Calculated properties

| compound | case | theory | remark | ¹⁷O quadrupole coupling C_Q (eQV_zz/h) [MHz] | EFG asymmetry parameter η |
|---|---|---|---|---|---|
| amorphous InGaZnO4 quenched at 270 K/ps | O atom (bonded to 1 In, 1 Ga and 2 Zn; 3.25 Å from the defect) at an O vacancy (charge 0; the missing O was bonded to 1 In, 1 Ga and 2 Zn; nearest metals Ga at 1.5 Å, Zn at 1.8 Å, In at 2.3 Å, Zn at 2.6 Å and Ga at 3.4 Å) | r²SCAN | such values missed their lab check; a learned potential made the glass; the structure isn't a minimum in HSE06; includes a lasting rearrangement of the glass | 3.24 | 0.80 |